Calculated properties

crystal & space group & theory & result & expt. \\
\hline
Hf8C5 & R-3m & SevenNet-l3i5 (machine-learned potential) & formation energy per atom -0.82 eV atom⁻¹ & - \\
wurtzite AlP & P63mc & DFT-PBE & K0 83 GPa & AlP (F-43m): bulk modulus = 95 GPa \\
orthorhombic Mo1 S3 Te1 W1 & #31 & vdW-DF2 & harmonic average of the effective mass of holes over crystal directions 0.866 m0 & - \\
hexagonal Ac1 Ba3 & #194 & DFT-PBEsol & average DOS within approximately ±0.4 eV of the Fermi level 1.686 states/eV per atom & - \\